Computed values

compound & case & functional & remark & isotropic ¹³⁹La hyperfine coupling a [MHz] & axial ¹³⁹La hyperfine coupling b (A∥ = a + 2b) [MHz] \\
\hline
A-type lanthana & Co incorporated on the La sublattice (Co$_{\mathrm{La}}$), charge -2, spin 1, about C1 symmetry, nucleus: La with 7 O at 2.33 to 2.99 Å, 3.43 Å from the atom with the most spin, mean of 2 alike & PBEsol on HSE06 geometries & hardly checked against measurements for such a metal; the isotropic part lacks core polarization & -1.89 & -0.34 \\